Computed values

Within r²SCANh, La8Ti7IrNb7WO48 in P1 is found to have a formation energy per atom of -3.29 eV per atom.
Within HSE06, GeSi2N4 in P63/m is found to have a calculated E_g^dir of 5.14 eV and a calculated band gap in the presence of spin-orbit coupling of 5.01 eV.